Calculations on the Mn_Ga-Li_i complex in wurtzite GaN (charge 0, spin 5/2, about Cs symmetry, nucleus: Ga with 4 N at 1.93 to 1.96 Å, 3.14 Å from the atom with the most spin, mean of 2 alike) with DD-PBE0 on HSE06 geometries yield a nuclear quadrupole coupling constant (NQCC) of gallium-69 of -5.34 MHz and a ∫(ρ↑ − ρ↓) dV over the atom's Voronoi cell of 0.006 electrons.